Task: estimate the r²SCAN+rVV10//rev-vdW-DF2 result for MoOCl4* dissociation into MoCl4* and O* on the Si-terminated (112) surface of tetragonal MoSi2 with 19.4 preadsorbed Mo atoms per nm² (slab area 1.24 × 10⁻¹⁴ cm² per cell) (remark: the same calculation in rev-vdW-DF2 missed its lab check on clean surfaces' barriers; the barrier may be far too high, as the path may not begin at the reactant's lowest pose; the surface itself rearranges; the layer rearranges into a lower form than its reference; only an estimate, as no saddle converged; the clean surface's value is doubtful).
Answer: change in transition-state energy from the clean surface, with both energies relative to the gas -4.97 eV

Q: What does HSE06 on r²SCAN geometries give for an O atom (neighbours Ga at 1.87 Å (which has 5 O), Ga at 1.92 Å (3 O), Zn at 1.93 Å (4 O); 3.07 Å from the defect) at an O vacancy (charge 0; the missing O was bonded to 3 Ga; nearest metals Ga at 1.6 Å, Ga at 1.7 Å, Ga at 2.4 Å, Ga at 2.8 Å and Zn at 3.1 Å) in amorphous GaZnO_x (Ga/Zn = 2/1) (remark: such values missed their lab check; a learned potential made the glass; includes a lasting rearrangement of the glass)?
A: The oxygen-17 quadrupolar coupling C_Q is 5.09 MHz and the EFG tensor asymmetry is 0.58.

Task: estimate the r2SCAN result for interstitial O at the Frank partial of interstitial type in cubic silicon (Fd-3m, No. 227) (Burgers vector 1/3⟨111⟩, line along ⟨110⟩, fault plane (111), core structure: 5/7 ring, with every atom fourfold, one defect per 15.4 Å of line) (remark: this method missed its lab check).
Answer: binding energy to the dislocation in charge state 0 (positive = attractive) 1.39 eV

Task: estimate the r²SCAN on HSE06 geometries result for H at an interstitial site in m-hafnium oxide (charge 0, spin 1/2, about C1 symmetry, nucleus: O with 3 Hf at 2.05 to 2.14 Å and 1 H at 2.18 Å, 2.18 Å from the atom with the most spin) (remark: this charge is never the stable one; in a test radical the isotropic part was over 25% off the all-electron value).
Answer: isotropic ¹⁷O HFCC -18.5 MHz and A_dip(¹⁷O) (A∥ = A_iso + 2A_dip) -4.80 MHz